First-principles data

## RhAuCu₂ intermetallic in P4/mmm
r2SCAN-L results
remark: doubtful: it includes the strain energy of another functional's geometry
E_f: 0.1 eV atom⁻¹

## TiPd₈ intermetallic in I4/mmm
DFT-PBEsol results
DOS near E_F (about ±0.4 eV): 0.901 states/eV per atom